compound & system & functional & remark & result \\
\hline
bilayer of GaSe-type GaInSe2 (Se-In-Ga-Se from the bottom) on GaSe-type GaInSe2 (Se-Ga-In-Se from the bottom) in AbbA CbbC stacking & sites lettered from the bottom, anions in capitals & optB86b-vdW & not checked against measurements; sensitive to the choice of valence shells & energy relative to AbbA BaaB stacking -0.86 meV per unit cell; interlayer spacing between the facing atomic planes 3.061 Å \\
an antiparallel bilayer of GaSe-type AlSe in AbbA AccA stacking & sites lettered from the bottom, anions in capitals & r2SCAN+rVV10 & not checked against measurements & energy relative to AbbA BaaB stacking 59.60 meV per unit cell; interlayer spacing between the facing atomic planes 3.977 Å \\
an antiparallel bilayer of GaSe-type AlTe in AbbA AccA stacking & sites lettered from the bottom, anions in capitals & r2SCAN+rVV10 & not checked against measurements & energy relative to AbbA BaaB stacking 74.56 meV per unit cell; interlayer spacing between the facing atomic planes 4.352 Å \\
a bilayer of GaSe-type In2SSe (S-In-In-Se from the bottom) on InSe in AbbA AccA stacking & sites lettered from the bottom, anions in capitals, strained to a common lattice & DFT-LDA & not checked against measurements & energy relative to AbbA BaaB stacking 76.60 meV per unit cell; interlayer spacing between the facing atomic planes 3.668 Å; electrostatic potential step (vacuum above minus below) 214.5 mV \\
bilayer of GaSe-type GaInS2 (S-In-Ga-S from the bottom) on GaSe-type GaInS2 (S-Ga-In-S from the bottom) in AbbA AccA stacking & sites lettered from the bottom, anions in capitals & r2SCAN+rVV10 & not checked against measurements & energy relative to AbbA BaaB stacking 69.45 meV per unit cell; interlayer spacing between the facing atomic planes 3.717 Å \\